At the SevenNet-0 (machine-learned potential) level, RhCuAg4 (Pmmm) (remark: without LO-TO splitting) shows a highest optical phonon frequency at Γ of 180 1/cm. According to PBEsol+DMFT, TiPt2S3Se3 (P3m1) (ε_biax = -4.5% in the (0001) plane) has a largest long-lived d-shell local moment in the paramagnetic state of 0.038 μB, a maximum instantaneous local moment of a d shell of 1.471 μB and a m*/m_band of 1.092. At the SevenNet-l3i5 (machine-learned potential) level, Mg2ZnCdTe4 (Pm) shows a bulk modulus B0 of 36 GPa. According to r2SCAN+rVV10, Mn2AlGe (I4mm) (-1% axial strain in the [110] direction) has an average Fermi velocity of 2.150 10⁵ m/s, a strain energy of 1.097 meV/atom and a uniaxial stress (tension positive) of -2.671 GPa. At the DFT-PBEsol level, K2LaYO4 (P2/m) (strained +3.38% in shear between [010] and [001]) (remark: without LO-TO splitting) shows a highest optical phonon frequency at Γ of 480 1/cm. At the DFT-PBEsol level, BaCo2F6 (P-31m) shows a magnetic moment per atom of 0.7 Bohr magnetons per atom. According to DFT-HSE06, AgMn2GaTe4 (I-42m) (remark: not the ground state) has an atomic volume of 32 Å³ per atom. At the DFT (LDA) level, TeSe2 (C2) (ε_biax = -2.25% in the (010) plane, all other strains zero) (remark: doubtful: it relaxed to a cell whose proportions differ from the given one's by over 8%) shows a strain energy of 11.15 meV/atom and a mean biaxial stress (tension positive) of -3.228 GPa. At the DFT-PBEsol level, Cd4HgS3Te2 (R3m) shows a min. optical phonon freq. at Γ (imag. as negative) of 20.08 1/cm. According to DFT-PBEsol, PtSi2 (Fm-3m) has an atomic volume of 16 Å³ per atom. At the PBEsol+D3 level, CaCdOSe (P6_3mc) shows an E_form of -1.7 eV per atom. At the DFT-r2SCAN level, ZnHg2Cu3 (P-3m1) shows a calculated VBM–CBM gap of 0.0 eV. According to HSEsol, MgZn2Ge3As6 (C2) (remark: doubtful) has a calculated lowest direct bandgap of 0.218 eV. At the DFT-r2SCAN level, ScZn3InO6 (R3m) shows an electron effective mass m* of 0.26 m₀. According to BEEF-vdW, InAg2Bi (Pmmn) (remark: doubtful: it relaxed to a cell whose proportions differ from the given one's by over 8%) has a mean density of states in a window of roughly ±0.2 eV centred on EF of 0.399 states/eV per atom. At the DFT-HSE06 level, YCuMnGe2 (I-4m2) (+1.5% axial strain along [110] at fixed cross-section) shows a mean density of states in a window of roughly ±0.2 eV centred on EF of 0.310 states/eV per atom, a spin polarization near EF of -45.98 %, a maximum atom-resolved spin moment of 4.094 μB, a strain energy of 1.973 meV/atom and a uniaxial stress (tension positive) of 2.256 GPa.